{"compound": "aqueous [Sb(H2PO4)2(OH)(H2O)]", "system": "seesaw, singlet, ligand bound by 2 phosphoryl O, protonated at phosphoryl O ×4; ligand, in any protonation state: phosphate", "method": "B3LYP-D4/C-PCM with 12 explicit outer waters", "mean bond length from Sb to the ligand's phosphoryl O [Å]": 2.093, "mean bond length from Sb to hydroxide [Å]": 2.020, "mean bond length from Sb to water [Å]": 2.409, "number of hydrogen bonds donated to the outer waters": 5, "number of hydrogen bonds accepted from the outer waters": 6}